Computed values

[r2SCAN] In at the Σ5 (210)[001] symmetric tilt grain boundary in fcc Cu, most stable site, one solute atom per 0.86 nm²: shortest In-Cu distance from the solute = 2.70 Å, Bader charge of the In solute = 0.45 e, Voronoi volume of the In solute = 14.6 Å³